Simulation summary

We ran PBEsol on r²SCAN+rVV10 geometries on a substrate-free (100) film of beta-Ga2O3 (C2/m) made up of 6 cationic layers (indexed on a 12.2 × 3.0 × 5.8 Å cell, 2×1 supercell, clean, 1 Al substituting for Ga per 35 Å² cell in the outermost cation layer) (remark: the same calculation in r2SCAN+rVV10 missed its lab check) and found that its segregation energy from the film's middle (negative if favorable) is 0.286 eV per Al.